First-principles data

Calculations on one Ru adatom on 0.25 ML S/Cu(100) with r2SCAN+rVV10 (remark: this method missed its lab check on metal adatoms; functionals disagree on its spin; the added element's arrangement is assumed) yield a ΔE_ads from the free atom (negative = exothermic) of -4.409 eV.
Calculations on bulk Ge (Fd-3m) containing Bi_Ge defects at a site fraction of 0.781% (3.4×10²⁰ cm⁻³) (periodic dopants in charge state q = 0, undoped lattice parameters from r2SCAN, w/o SOC, CB edge taken as E_c(L)) with LAK on r2SCAN geometries (remark: not checked against measurements; the sampled k-points may miss some valleys) yield a Fermi level position above the CBM (pristine host, same electron density, compensating jellium) of 0.271 eV.
With ωB97X-D3(BJ), we obtain for gaseous Mo(NtBu)2⁻ (quartet, anion of: bis(tert-butylimido)molybdenum) a q_Hirshfeld(Mo) of 0.18 e, a Hirshfeld charge on each tert-butylimido ligand of -0.59 e, a Hirshfeld spin population on the Mo atom of 2.91 and a Hirshfeld spin population on each tert-butylimido ligand of 0.04.
Calculations on an O atom (bonded to 3 Ga; 3.05 Å from the defect) at an O vacancy (charge +2; the missing O was bonded to 3 Ga; nearest metals Ga at 1.9 Å, Ga at 2.1 Å, Ga at 2.3 Å, Ga at 3.0 Å and Ga at 3.1 Å) in amorphous Ga2O3 with HSE06 on r2SCAN geometries (remark: such values missed their lab check; a learned potential made the glass; includes a lasting rearrangement of the glass) yield a ¹⁷O quadrupole coupling constant (C_Q) of 6.38 MHz.
With HSE06-D3(BJ)//r2SCAN+rVV10 with a CCSD(T) cluster correction, we obtain for the etch step (*Si)2(*SiF)Si• + IF5(g) → (*Si)2(*SiF)SiF + IF4(g) (the dangling bond taking F from IF5) on Si(100)-(2×1), with one F on each dimer atom (1.18 nm² cell) (remark: this method missed its lab check on barriers; semilocal DFT tends to lower or remove radicals' barriers) an overall activation energy with desorption included, taken as the largest climb from any state to a later one of 0.45 eV.
With r2SCAN+rVV10, we obtain for the reaction Mo(PhEt)2 → C16H19Mo* + H* (by C-H scission, on the surface's metal atoms; Mo(PhEt)2 = bis(ethylbenzene)molybdenum) at a full inhibitor layer of butylphosphonic acid (bound by BuPO3H2 → PC4H10O3* + ½ H2; 5.6 per nm²) on clean (100) surface of TiN (slab cell with a surface area of 1.78 nm²) (remark: not checked against measurements; a surface atom is drawn up, over an unknown barrier; from a constrained structure, not a true saddle; its electronic state is in doubt) a transition-state energy relative to the separated reactants of 8.10 eV, an activation energy E_a referenced to the adsorbed state of 8.61 eV and a change in transition-state energy on inhibition, inhibited minus uninhibited, most favourable site on each surface of 8.16 eV.
With DFT (r2SCAN), we obtain for B at the Rh Σ11 (113) symmetric tilt GB with [1-10] tilt axis (fcc) (most favorable interstitial site, 1 solute per 0.84 nm² of boundary) (remark: this method missed its lab check) an E_seg relative to an interstitial site in bulk Rh (negative if bound) of -0.84 eV.
With DFT (r2SCAN), we obtain for Al substituting for Si at the coincidence interface of C54 TiSi2(001) with Ru(0001) (substituting on the most open Si site, one solute atom per 0.79 nm², matched at 1:3 surface cells, rotated by 29.9°, Ru strained by 2% and 1.4%, with a the shortest axis and c the longest) (remark: not checked against measurements; an idealized interface, with no sites tried inside the Ru) a bulk-to-segregation-site energy difference for the solute, substitutional in bulk TiSi₂ as reference (negative = exothermic segregation) of -0.05 eV.